compound; space group; system; method; result
Hf₃NiGe₂; Pnma; -; r2SCAN; "unit cell dimension a 10.63 angstrom; b lattice parameter 3.861 angstrom; lattice constant c 10.31 angstrom; ρ 11.60 g/cm³; mean nearest-neighbour distance 2.512 angstrom; shortest interatomic distance d_min 2.354 angstrom"
AuCuSn₂; P1; -; PBEsol; "unit cell dimension a 4.191 angstrom; b lattice parameter 5.289 angstrom; lattice constant c 11.24 angstrom"
Ta₂Mo₃CrN₆; C2/m; -; r2SCAN; "unit cell dimension a 14.79 angstrom; b lattice parameter 2.875 angstrom; lattice constant c 5.655 angstrom; ρ 10.86 g/cm³; mean nearest-neighbour distance 2.137 angstrom; angle β between the conventional lattice vectors a and c 90.08 deg"
O12 Sc6 W1; R3̄, rhombohedral; sodium at the scandium position, 8.33% Na; r2SCAN; "unit cell dimension a 9.288 angstrom; lattice constant c 8.796 angstrom; ⟨d⟩ from the doped site to its 6 NNs 2.310 angstrom; change in average atomic volume 0.685 %"
HfSn3S8; Pm; -; r2SCAN+D3(BJ); "unit cell dimension a 6.356 angstrom; b lattice parameter 3.647 angstrom; lattice constant c 11.92 angstrom"
ScRhPtIn; -; slab model of the (100) surface, thickness ≈ 11 Å; PBEsol; "unit cell dimension a 4.267 angstrom; b lattice parameter 7.245 angstrom; mean nearest-neighbour distance 2.712 angstrom; geometric thickness (center to center of the outermost atoms) 9.169 angstrom"
ordered Ge₀.₇₅Si₀.₂₅Bi₃Te₅; P31m; -; r2SCAN+rVV10; "unit cell dimension a 7.514 angstrom; lattice constant c 23.94 angstrom"
ScHfIrCo; F-43m; -; r2SCAN; "unit cell dimension a 6.416 angstrom; ρ 11.93 g/cm³; mean nearest-neighbour distance 2.778 angstrom; shortest interatomic distance d_min 2.778 angstrom"